{"compound": "amorphous InGaZnO_x (In/Ga/Zn molar ratio 2/3/1)", "system": "O atom (bonded to 1 In, 1 Ga and 1 Zn; 2.93 Å from the defect) at interstitial H (charge +1; as a hydroxyl; nearest metals Ga at 2.4 Å, In at 2.6 Å, In at 2.9 Å, Zn at 3.0 Å and Ga at 3.1 Å)", "method": "r²SCAN", "remark": "such values missed their lab check; a learned potential made the glass; includes a lasting rearrangement of the glass", "C_Q (e²qQ/h) of ¹⁷O [MHz]": 5.51, "electric-field-gradient (EFG) asymmetry η": 0.21}
{"compound": "amorphous InGaZnO_x (In/Ga/Zn molar ratio 3/1/2)", "system": "O atom (bonded to 4 In at 2.09 to 2.54 Å), defect-free, quenched sample 7", "method": "HSE06 on r2SCAN geometries", "remark": "such values missed their lab check; a learned potential made the glass; the sign means little, as η is near 1", "C_Q (e²qQ/h) of ¹⁷O [MHz]": -3.06}
{"compound": "amorphous InGaZnO4 of low density (5.24 g/cm³)", "system": "O atom (bonded to 2 In and 1 Zn at 1.90 to 2.13 Å), defect-free, quenched sample 5", "method": "HSE06 on r2SCAN geometries", "remark": "such values missed their lab check; a learned potential made the glass", "C_Q (e²qQ/h) of ¹⁷O [MHz]": 5.68}
{"compound": "amorphous oxide of In and Zn in the atomic ratio 1:3", "system": "O atom (bonded to 4 Zn; 3.13 Å from the defect) at interstitial H (charge -1; as H on metal; nearest metals Zn at 1.7 Å, Zn at 1.8 Å, In at 2.7 Å, Zn at 2.7 Å and Zn at 2.9 Å)", "method": "HSE06 on r2SCAN geometries", "remark": "such values missed their lab check; a learned potential made the glass; usually not the lowest form at this charge", "C_Q (e²qQ/h) of ¹⁷O [MHz]": 2.39}
{"compound": "amorphous Ga-Zn oxide (Ga:Zn = 1:1)", "system": "O atom (bonded to 2 Ga and 1 Zn at 1.82 to 1.96 Å), defect-free, quenched sample 2", "method": "r²SCAN", "remark": "such values missed their lab check; a learned potential made the glass", "C_Q (e²qQ/h) of ¹⁷O [MHz]": 5.01, "electric-field-gradient (EFG) asymmetry η": 0.62}
{"compound": "amorphous In-Ga-Zn oxide (In:Ga:Zn = 2:1:1)", "system": "O atom (bonded to 2 In and 2 Zn at 2.02 to 2.15 Å), defect-free, quenched sample 5", "method": "r²SCAN", "remark": "such values missed their lab check; a learned potential made the glass", "C_Q (e²qQ/h) of ¹⁷O [MHz]": 1.62, "electric-field-gradient (EFG) asymmetry η": 0.80}
{"compound": "amorphous In-Ga oxide (In:Ga = 3:1)", "system": "O atom (bonded to 2 In and 1 Ga; 3.17 Å from the defect) at interstitial H (charge -1; as H on metal; nearest metals In at 1.9 Å, In at 2.0 Å, In at 3.2 Å, In at 3.4 Å and In at 3.5 Å)", "method": "LAK on r2SCAN geometries", "remark": "such values missed their lab check; a learned potential made the glass; usually not the lowest form at this charge", "C_Q (e²qQ/h) of ¹⁷O [MHz]": 4.56}
{"compound": "amorphous In-Ga-Zn oxide (In:Ga:Zn = 1:3:6)", "system": "O atom (bonded to 2 Ga and 2 Zn; 3.80 Å from the defect) at interstitial H (charge -1; as a hydroxyl; nearest metals Zn at 2.4 Å, Zn at 2.4 Å, Zn at 2.6 Å, Ga at 2.7 Å and Ga at 2.8 Å)", "method": "LAK on r2SCAN geometries", "remark": "such values missed their lab check; a learned potential made the glass; metals trap two of the electrons, and in HSE06 such forms are almost never as stable as charge +1; includes a lasting rearrangement of the glass", "C_Q (e²qQ/h) of ¹⁷O [MHz]": 2.80}
{"compound": "amorphous form of In₂O₃", "system": "O atom (bonded to 3 In; to 4 In without the defect; 2.79 Å from the defect) at an O vacancy (charge +2; the missing O was bonded to 3 In; nearest metals In at 2.2 Å, In at 2.4 Å, In at 2.6 Å, In at 3.2 Å and In at 3.6 Å)", "method": "HSE06 on r2SCAN geometries", "remark": "such values missed their lab check; a learned potential made the glass", "C_Q (e²qQ/h) of ¹⁷O [MHz]": 5.65}
{"compound": "amorphous oxide of Ga and Zn in the atomic ratio 1:2", "system": "O atom (bonded to 1 Ga and 3 Zn; 2.76 Å from the defect) at interstitial H (charge -1; as a hydroxyl; nearest metals Ga at 2.3 Å, Zn at 2.4 Å, Ga at 2.7 Å, Ga at 2.8 Å and Zn at 2.9 Å)", "method": "HSE06 on r2SCAN geometries", "remark": "such values missed their lab check; a learned potential made the glass; metals trap two of the electrons, and in HSE06 such forms are almost never as stable as charge +1", "C_Q (e²qQ/h) of ¹⁷O [MHz]": 2.07}
{"compound": "amorphous InGaZnO_x (In/Ga/Zn molar ratio 1/3/2)", "system": "O atom (bonded to 2 Ga and 1 Zn at 1.88 to 1.98 Å), defect-free, quenched sample 2", "method": "HSE06 on r2SCAN geometries", "remark": "such values missed their lab check; a learned potential made the glass", "C_Q (e²qQ/h) of ¹⁷O [MHz]": 4.67}
{"compound": "amorphous InGaZnO_x (In/Ga/Zn molar ratio 3/1/1)", "system": "O atom (bonded to 1 In and 2 Ga; 3.21 Å from the defect) at an O vacancy holding one H (charge +1; as H on metal; the missing O was bonded to 3 In and 1 Ga; nearest metals Ga at 1.7 Å, In at 2.3 Å, In at 2.6 Å, In at 2.7 Å and In at 3.3 Å)", "method": "HSE06 on r2SCAN geometries", "remark": "such values missed their lab check; a learned potential made the glass", "C_Q (e²qQ/h) of ¹⁷O [MHz]": 5.10}
{"compound": "amorphous InGaZnO_x (In/Ga/Zn molar ratio 2/2/1)", "system": "O atom (bonded to 2 In, 1 Ga and 1 Zn; to 1 In, 1 Ga and 1 Zn without the defect; 3.24 Å from the defect) at interstitial H (charge -1; as a hydroxyl; nearest metals Ga at 2.4 Å, In at 2.6 Å, In at 2.7 Å, In at 3.2 Å and In at 3.2 Å)", "method": "LAK on r2SCAN geometries", "remark": "such values missed their lab check; a learned potential made the glass; metals trap two of the electrons, and in HSE06 such forms are almost never as stable as charge +1; includes a lasting rearrangement of the glass", "C_Q (e²qQ/h) of ¹⁷O [MHz]": 2.65}
{"compound": "amorphous oxide of In and Ga in the atomic ratio 1:1", "system": "O atom (bonded to 1 In and 2 Ga at 1.88 to 2.17 Å), defect-free, quenched sample 1", "method": "r2SCAN with semicore states", "remark": "such values missed their lab check; a learned potential made the glass", "C_Q (e²qQ/h) of ¹⁷O [MHz]": 4.40}
{"compound": "amorphous oxide of In and Zn in the atomic ratio 2:1", "system": "O atom (bonded to 3 In; 3.28 Å from the defect) at an O vacancy holding one H (charge +1; as H on metal; the missing O was bonded to 3 In; nearest metals In at 2.0 Å, In at 2.1 Å, In at 2.8 Å, In at 3.3 Å and In at 3.7 Å)", "method": "LAK on r2SCAN geometries", "remark": "such values missed their lab check; a learned potential made the glass", "C_Q (e²qQ/h) of ¹⁷O [MHz]": 3.85}
{"compound": "amorphous In-Ga-Zn oxide (In:Ga:Zn = 10:1:1)", "system": "O atom (bonded to 4 In at 2.15 to 2.63 Å), defect-free, quenched sample 2", "method": "HSE06 on r2SCAN geometries", "remark": "such values missed their lab check; a learned potential made the glass", "C_Q (e²qQ/h) of ¹⁷O [MHz]": 0.87}
{"compound": "amorphous In-Ga-Zn oxide (In:Ga:Zn = 4:1:1)", "system": "O atom (of a hydroxyl; neighbours In at 2.12 Å (which has 6 O), In at 2.27 Å (4 O), In at 2.48 Å (6 O); H at 0.987 Å; 0.99 Å from the defect) at interstitial H (charge -1; as a hydroxyl; nearest metals In at 2.3 Å, Zn at 2.4 Å, In at 2.5 Å, Zn at 2.5 Å and In at 2.7 Å)", "method": "HSE06 on r2SCAN geometries", "remark": "such values missed their lab check; a learned potential made the glass; it may ionize in a larger cell; metals trap two of the electrons, and in HSE06 such forms are almost never as stable as charge +1; the sign means little, as η is near 1", "C_Q (e²qQ/h) of ¹⁷O [MHz]": 4.40, "electric-field-gradient (EFG) asymmetry η": 0.96}
{"compound": "amorphous Ga2O3", "system": "O atom (bonded to 3 Ga; 2.19 Å from the defect) at interstitial H (charge -1; as H on metal; nearest metals Ga at 1.6 Å, Ga at 1.7 Å, Ga at 2.5 Å, Ga at 2.6 Å and Ga at 3.2 Å)", "method": "r²SCAN", "remark": "such values missed their lab check; a learned potential made the glass; usually not the lowest form at this charge", "C_Q (e²qQ/h) of ¹⁷O [MHz]": 4.51, "electric-field-gradient (EFG) asymmetry η": 0.47}
{"compound": "amorphous In-Ga oxide (In:Ga = 1:5)", "system": "O atom (bonded to 1 In and 2 Ga at 1.84 to 2.30 Å), defect-free, quenched sample 1", "method": "HSE06 on r2SCAN geometries", "remark": "such values missed their lab check; a learned potential made the glass", "C_Q (e²qQ/h) of ¹⁷O [MHz]": 4.54}
{"compound": "amorphous oxide of Ga and Zn in the atomic ratio 1:5", "system": "O atom (bonded to 3 Zn; 3.82 Å from the defect) at interstitial H (charge -1; as a hydroxyl; nearest metals Zn at 2.4 Å, Zn at 2.4 Å, Zn at 2.6 Å, Zn at 2.6 Å and Zn at 2.7 Å)", "method": "LAK on r2SCAN geometries", "remark": "such values missed their lab check; a learned potential made the glass; metals trap two of the electrons, and in HSE06 such forms are almost never as stable as charge +1; includes a lasting rearrangement of the glass", "C_Q (e²qQ/h) of ¹⁷O [MHz]": 3.76}
{"compound": "amorphous InGaZnO_x (In/Ga/Zn molar ratio 1/1/2)", "system": "O atom (bonded to 1 In, 1 Ga and 2 Zn; 2.61 Å from the defect) at an O vacancy holding one H (charge -1; as H on metal; the missing O was bonded to 1 In, 1 Ga and 2 Zn; nearest metals Zn at 2.1 Å, In at 2.3 Å, Zn at 2.3 Å, Ga at 2.5 Å and Ga at 3.4 Å)", "method": "LAK on r2SCAN geometries", "remark": "such values missed their lab check; a learned potential made the glass; metals trap two of the electrons, and in HSE06 such forms are almost never as stable as charge +1; includes a lasting rearrangement of the glass", "C_Q (e²qQ/h) of ¹⁷O [MHz]": 2.29}
{"compound": "amorphous In-Zn oxide (In:Zn = 1:1)", "system": "O atom (bonded to 4 In; 3.58 Å from the defect) at an O vacancy holding one H (charge -1; as H on metal; the missing O was bonded to 4 In; nearest metals In at 1.9 Å, In at 2.1 Å, In at 2.3 Å, In at 2.6 Å and Zn at 3.1 Å)", "method": "HSE06 on r2SCAN geometries", "remark": "such values missed their lab check; a learned potential made the glass; it may ionize in a larger cell; metals trap two of the electrons, and in HSE06 such forms are almost never as stable as charge +1", "C_Q (e²qQ/h) of ¹⁷O [MHz]": 3.45}
{"compound": "amorphous In-Ga-Zn oxide (In:Ga:Zn = 5:1:3)", "system": "O atom (bonded to 2 In and 2 Zn at 1.91 to 2.34 Å), defect-free, quenched sample 4", "method": "LAK on r2SCAN geometries", "remark": "such values missed their lab check; a learned potential made the glass", "C_Q (e²qQ/h) of ¹⁷O [MHz]": 3.69}
{"compound": "amorphous InGaZnO_x (In/Ga/Zn molar ratio 1/2/1)", "system": "O atom (bonded to 3 In and 1 Ga at 1.92 to 2.28 Å), defect-free, quenched sample 1", "method": "HSE06 on r2SCAN geometries", "remark": "such values missed their lab check; a learned potential made the glass", "C_Q (e²qQ/h) of ¹⁷O [MHz]": -2.74}